- amorphous InGaZnO4, In atom (bonded to 6 O; 3.98 Å from the defect) at an O vacancy holding two H (charge 0; as two H on metals; the missing O was bonded to 3 In and 1 Zn; nearest metals In at 2.1 Å, In at 2.3 Å, Zn at 2.3 Å, In at 2.4 Å and Zn at 2.9 Å): HSE06 on r2SCAN geometries (remark: such values missed their lab check, which had only other elements; a learned potential made the glass; includes a lasting rearrangement of the glass) quadrupole coupling C_Q of ¹¹⁵In -126 MHz